Calculated properties

HSE06 (partly with r²SCAN force constants) + T-matrix and Boltzmann transport gives Si on Al's site in α-Al2O3 (space group R-3c) (charge -1, no free-carrier scattering, 1e20 defects/cm³, averaged over directions) (remark: the same calculation in r2SCAN missed its lab check on dopants that give free carriers; the defect's scattering is probably a little low) a lattice thermal conductivity κ$_L$ at 300 K including only the force-constant perturbation of the defect of 27.1 W/(m K).

rev-vdW-DF2 predicts that SiCl$_2$F adsorbed on the Si-terminated NbSi$_2$(10-12) surface has a net Bader charge of the adsorbate of -0.54 e, a ΔWF on adsorption, 1.53 nm² per adsorbate of 0.34 eV and a maximum harmonic vibrational wavenumber of the adsorbate of 799 1/cm.

r²SCAN+rVV10 predicts that a single Mo adatom on one layer of pseudomorphic Ru on Cu(111) (remark: not checked against measurements; the adatom is partly embedded, or the surface buckles under it; the slab's magnetism may be an artefact; the added element's arrangement is assumed) has a lowest hopping diffusion barrier of 0.817 eV.

rev-vdW-DF2 predicts that the CCCHCHCHCH ring adsorbed on Mo(110) (remark: this method missed its lab check) has an E$_f$ (vs. CH$_4$(g), H$_2$(g)) of 5.04 eV.

optB88-vdW//rev-vdW-DF2 gives dissociation of adsorbed CH$_3$I into CH$_3$* and I* on Si-terminated TaSi$_2$(10-12) (remark: the same calculation in rev-vdW-DF2 missed its lab check) a forward activation barrier from the adsorbed reactant of 0.59 eV and an apparent activation energy relative to the gas-phase reactant of -0.01 eV.

LAK ΔSCF on r²SCAN geometries gives a Zn atom (neighbours O at 1.94, 1.95, 1.95 and 2.01 Å; nearest metal In at 2.95 Å) in amorphous InGaZnO4 of low density (4.75 g/cm³) (defect-free, quenched sample 7) (remark: not checked against measurements; a learned potential made the glass) a Zn 2p binding energy relative to the average for zinc in the defect-free film of -0.50 eV.

RPBE ΔSCF on r²SCAN+rVV10 geometries predicts that a C atom (in CH3Al; bonded to 3 H and Al) of reacted AlMe3 (split into CH3Al (on Ru) and 2 × CH3 (on Ru)) on adsorbate-free Ru (0001) facet (at a coverage of 0.99/nm²) (remark: not checked against measurements; other products may be lower) has a chemical shift of the carbon 1s binding energy relative to carbon bound to 3 H and Al in vapour-phase trimethylaluminium, after adding the work function that the surface has before adsorption of -0.98 eV.

r²SCAN+rVV10 predicts that polar orthorhombic (Pca21) ZrO2 with uncompensated vacancies on 3.12% of the O sites ((001) film at -2% biaxial strain, Zr32O62 cell) has a Q$_{Bader}$(Zr), mean of 2.61 e and a Q$_{Bader}$(O), mean of -1.35 e.

TASK on r²SCAN geometries gives R3m-phase InGaZnO$_4$ doped on the In site at Ge/(Ge + In) = 25 at.% (3.1×10²¹ Ge atoms/cm³) (layered Ga/Zn ordering, periodically repeated neutral impurities, r2SCAN lattice of the pure host crystal, spin-orbit coupling not included) (remark: the same calculation in HSE06 missed its lab check) a calculated shift in band-gap energy when the undoped host is given as many electrons, balanced by a uniform positive background charge of -0.074 eV, an optical band gap widening (undoped host, same electron concentration, jellium background) of 1.866 eV, an electron effective mass from the plasma frequency (undoped host in jellium, same n) of 0.649 mₑ and a Drude plasma frequency of the pristine host with the same electron concentration and a uniform compensating background of 2.55 eV.

HSE06 (relaxed in HSE06) predicts that H interstitial in amorphous In-Zn-O (In:Zn = 1:1) (simulation cell of 162 atoms, sample ID 1) (remark: a learned potential made the glass; the activation energy is too high, to judge by measurements) has an activation energy for long-range migration out of the deepest trap site, charge +1 of 1.19 eV.

LC-ωPBE-D3(BJ)/SMD//B3LYP-D4 predicts that the aqueous cleavage of the Si-O bond of Si(OH)3-OGe(OH)3 (a cluster model of SiGe's oxide) by HF with H3O⁺ (3 further explicit waters, etchant at 1 mol/L, its parts already together, associative path) (remark: this method missed its lab check; the change with temperature is unreliable) has a log10 of the reaction rate per bond in 1/s from the Eyring equation at 80 °C with the preassociated etchant complex at 1 M of 1.9.

r²SCAN on a learned potential's geometries predicts that an excess oxygen atom in a-Ir$_{45}$Ta$_{55}$ (average over simulation cells) (remark: a learned potential made the glass) has a mean hop length along the easiest endless path of 1.5 Å.

r2SCAN meta-GGA predicts that an In atom (neighbours O at 2.06, 2.08, 2.13, 2.20 and 2.28 Å; nearest metal Zn at 3.10 Å; 2.53 Å from the defect) at interstitial H (charge +1; as a hydroxyl; nearest metals In at 2.5 Å, Zn at 2.7 Å, In at 2.8 Å, Ga at 2.9 Å and In at 3.1 Å) in amorphous InGaZnO_x (In/Ga/Zn molar ratio 2/1/2) (remark: not checked against measurements; a learned potential made the glass; without the cell's charged background, about 0.2 eV higher per unit of positive charge; with the core hole its sign may differ) has an initial-state In 1s core-level shift (CLS) from the mean In binding energy in the defect-free film of 0.40 eV and an In 1s binding energy shift without final-state effects, relative to the same atom in the absence of the defect of 0.19 eV.

ωB97M-V/SMD//B3LYP-D4 gives the first intermediate in the aqueous cleavage of the Zr-O bond of Zr(OH)3-OSi(OH)3 (a cluster model of a silicate of Zr) by H3PO4 (3 further explicit waters, etchant at 1 mol/L, a path on which the metal first binds the new group; at this point: with the bond whole and a new group other than water on the metal) a WBI of the Zr–O bond to the leaving group of 0.87, a net atomic charge of the zirconium centre from intrinsic atomic orbitals of 1.76 e and a net atomic charge of the leaving O from IAO population analysis of -0.91 e.

r2SCAN meta-GGA predicts that the $\mathrm{N_{O}}$–$\mathrm{Ta_{Sn}}$ center in tetragonal rutile SnO$_2$ (net charge 0 e) (remark: such values missed their lab check) has an initial-state O 1s BE shift vs. pristine bulk (one atom, 2.1 Å from defect center) of 0.07 eV, an O 1s ΔBE (initial state, defective minus perfect crystal, 2-atom average at 2.3 Å from the defect center) of 0.10 eV, an initial-state O 1s BE shift vs. pristine bulk (one atom, 2.4 Å from defect center) of 0.19 eV, an O 1s binding energy shift from the defect-free crystal in the initial-state approximation, for one atom 3.1 Å from the defect centre (lower value of 2 site types at this distance) of -0.24 eV, an initial-state O 1s core-level binding energy shift relative to the pristine crystal, averaged over 2 atoms at 3.1 Å from the defect center (higher value of 2 inequivalent site types at that distance) of -0.12 eV and an O 1s ΔBE (initial state, defective minus perfect crystal, 2-atom average at 3.2 Å from the defect center) of 0.03 eV.

RPBE//rev-vdW-DF2 predicts that the step MoBr$_4$* + Si* → MoBr$_3$* + SiBr* on the Si-terminated (112) facet of the tetragonal phase of MoSi$_2$ (remark: a lower path, on which other bonds change too, may exist) has an E$_a$ relative to separately adsorbed reactants of 1.01 eV.

B2GP-PLYP-D3(BJ)//ωB97X-D3(BJ) gives the gas-phase dissociative ionization e⁻ + BMe2(NCO) → BMe2⁺ + NCO + 2 e⁻ (remark: not checked against measurements) a minimum energy thermochemically required for the reaction at 0 K of 11.93 eV.

ωB97M-V/C-PCM//B3LYP-D4 gives the aqueous cleavage of the Si-O bond of Si(OSi(OH)3)2(OH)-OSi(OH)3 (a cluster model of SiO2) by water (pure water, 3 explicit water molecules added, via the associative pathway) (remark: this method missed its lab check) a maximum Gibbs energy rise from the reactants or any minimum to a later transition state at 25 °C of 84.3 kJ mol⁻¹ and a log10 of the Eyring rate constant per bond (s⁻¹) in pure water at 25 °C of -2.0.

PBEsol with a finer k-mesh on r²SCAN+rVV10 geometries gives a short-circuited Pt(111)/ZrO$_2$(001)/Pt(111) capacitor with a polar Pca2_1 film (monodomain ferroelectric 8 cation layers thick, fcc Pt strained to be commensurate with it, sharp interfaces, zero of polarization at cubic fluorite) (remark: the same calculation in r2SCAN+rVV10 missed its lab check; the electrode is strained by up to 5.3%; an electrode reconstructed; includes any change in the interface's bonding) a ΔΦ$_B$ for electrons (P away from electrode − P toward electrode) of -0.08 eV.

rev-vdW-DF2 gives TiCpCl3 adsorbed on Si-terminated C54-TiSi2(111) precovered with 7.3 CH3 per nm² (slab area 1.36 × 10⁻¹⁴ cm² per cell) (remark: this method missed its lab check on clean surfaces; the surface itself rearranges; the layer rearranges into a lower form than its reference; may include a further rebuilding of the surface) an adsorption energy, with more negative values meaning stronger binding of -0.62 eV and a ΔE$_{ads}$ relative to the clean surface (positive = weaker adsorption) of -0.03 eV.

r2SCAN meta-GGA gives the $\mathrm{Mg_{Si}}$–$\mathrm{Sn_{Si}}$ center in alpha-quartz SiO$_2$ (space group No. 154) (spin-polarized, total moment 2 μB at charge state +2 and 1 μB at charge state +1, not the lowest-energy structure but a metastable one at charge state +1) (remark: it has rearranged away from the named sites; the same atoms are lower as another defect; one charge would lose its carrier to a band; such energies were too low in their lab check) a vertical PL energy, conduction band electron captured by the defect at q = +2 of 5.94 eV and a vertical absorption energy for exciting a valence band electron to the defect at charge +2 of 0.67 eV.

transition-state theory on r²SCAN+rVV10 predicts that the reaction Ru(cymene)(chd) → Ru(cymene)* + chd (Ru(cymene)(chd) = (1,3-cyclohexadiene)(p-cymene)ruthenium) on amorphous HfO$_2$ with 6.7×10¹⁴ OH/cm² (1.19 nm² surface unit cell, gas-phase pressure of 10 Pa) (remark: this method missed its lab check on sticking probabilities; a lower path may exist; crowded by its periodic images; one patch of a glass that a learned potential made; with estimated vibrations) has a log10(net TOF / s⁻¹) at 150 °C, without competing reactions of -26.9, a log10(net TOF / s⁻¹) at 250 °C, without competing reactions of -21.0, a log10(net TOF / s⁻¹) at 350 °C, without competing reactions of -18.1 and a log10(net TOF / s⁻¹) at 450 °C, without competing reactions of -15.9.

ωB97M-V//ωB97X-D3(BJ) gives the gas-phase dissociation Mo(EtCp)2H⁺ → Mo(EtCp)2 + H⁺ (remark: not checked against measurements; a ground state's spin is unsure) an E$_{diss}$ at 0 K of 10.28 eV.

r²SCAN + spin-orbit coupling gives YMgZn (space group No. 189) (geometry optimized at the r²SCAN level) a ballistic conductance per unit area across the (0001) plane of 0.624 ×10¹⁵ S/m², a ballistic conductance per unit area across the (10-10) plane of 0.314 ×10¹⁵ S/m², a ballistic conductance per unit area across the (11-20) plane of 0.316 ×10¹⁵ S/m² and a ballistic conductance per unit area across the (10-11) plane of 0.580 ×10¹⁵ S/m².

RPBE on r²SCAN+rVV10 geometries predicts that a polar Pca2_1 Hf$_{0.5}$Zr$_{0.5}$O$_2$(001) slab between the Ti faces of two TiN(111) electrodes shorted together (thickness: 8 cation planes, alloy: ordered, electrodes: TiN (B1) strained to the film, model: abrupt single-domain, P reference: cubic fluorite) (remark: the same calculation in HSE06 missed its lab check; the film became distorted at an interface) has an electron barrier Φ$_e$ at the interface with negative bound polarization charge of 0.75 eV, an electron injection barrier at the electrode to which the polarization points of 0.45 eV, a hole barrier height for polarization directed away from the interface of 3.38 eV and a hole SBH at the interface on the head side of the polarization vector of 3.68 eV.

DFT-LDA predicts that In-substituted wurtzite Al$_{0.75}$Sc$_{0.25}$N (2.08% cation-site substitution) (zero external stress, random alloy modelled by one Al$_{35}$Sc$_{12}$InN$_{48}$ SQS) has an ε$_{11}$^S (static, ⊥ c) of 9.48 and a static dielectric constant parallel to c at constant strain, ε$_∥$^S of 12.51.

HSE06 + a hydrogenic model with r²SCAN's band mass predicts that a $\mathrm{Li_{i}}$ center in alpha-quartz GeO$_2$ (space group No. 152) (remark: a lower state may be missing; the host's gap may be too narrow; this method missed its lab check) has an E(0/+1) - E$_{VBM}$ of 5.70 eV and an E$_{CBM}$ - E(0/+1) of 0.16 eV.

transition-state theory on HSE06-D3(BJ)//r²SCAN+rVV10 gives the reaction OH* + BuSH → SBu* + H2O (BuSH = butanethiol) on Si0.5Ge0.5(100), with OH on each dimer's Si and H on its Ge, on alternate sides of the row (1.22 nm² cell, gas at 10 Pa) (remark: r2SCAN+rVV10 missed its lab check on sticking probabilities; one random arrangement of the alloy; with estimated vibrations) a log10(net TOF / s⁻¹) at 150 °C, without competing reactions of -9.8, a log10(net TOF / s⁻¹) at 250 °C, without competing reactions of -8.2, a log10(net TOF / s⁻¹) at 350 °C, without competing reactions of -7.1 and a log10(net TOF / s⁻¹) at 450 °C, without competing reactions of -6.3.

ωB97X-D3(BJ) predicts that gaseous SiMeF2⁺ (singlet, cation of: difluoro(methyl)silicon) has a Hirshfeld charge of the silicon atom of 0.95 e, a sum of Hirshfeld atomic charges over the CH3 ligand of 0.22 e and a Hirshfeld charge per F atom of -0.09 e.

RPBE//r²SCAN+rVV10 predicts that the etch step *GaF2 + *N + HF(g) + HF(g) → *GaF2-F + *N-H + HF(g) (HF splitting its H-F bond over GaF2 and N, with a second HF as the proton's relay) on GaN(0001), with three F for every four top Ga atoms (periodic surface cell, 1.05 nm² in area) (remark: not checked against measurements; a barrierless path may exist; a higher saddle may lie on the way; other bonds change too; the polar slab has an unscreened field; the product isn't quite the equation's; the saddle covers only a later part of the step; the saddle covers only part of the step) has a reverse barrier from the adsorbed products of 0.98 eV.

PBEsol on r²SCAN+rVV10 geometries predicts that magnesium-doped TiO$_2$ in the rutile phase (1 Mg replacing Ti, 1 Mg interstitial, 16-f.u. cell) (lowest in energy of the arrangements tried, relaxed to σ$_{ij}$ = 0, Cm space group, indexed on the ideal rutile cell with a ≤ b) (remark: not checked against measurements; the rutile cell can't hold a distortion that may lower it) has a mean Born effective charge Z*$_{aa}$ of O of -2.68 e, a mean Born charge of oxygen in the b direction of -2.69 e and a mean cc component of the Born effective charge tensor of O of -3.40 e.

r2SCAN meta-GGA predicts that Hf$_{0.5}$Zr$_{0.5}$O$_2$ (polar orthorhombic Pca2₁) doped with Y on 12.5% of the cation sublattice and charge-balanced by vacancies on 3.12% of O sites ((001) layer strained biaxially by 0%, random alloy modelled by a single Hf$_{14}$Zr$_{14}$Y$_4$O$_{62}$ SQS, no domain walls, long axis as 1 and polarization direction as 3, fluorite taken as the nonpolar reference) (remark: not checked against measurements) has an elastic stiffness C$_{11}$ of 325 GPa, an elastic stiffness C$_{22}$ of 376 GPa, an elastic stiffness C$_{33}$ of 382 GPa, an elastic stiffness C$_{23}$ of 130 GPa, an elastic stiffness C$_{13}$ of 108 GPa and an elastic stiffness C$_{12}$ of 137 GPa.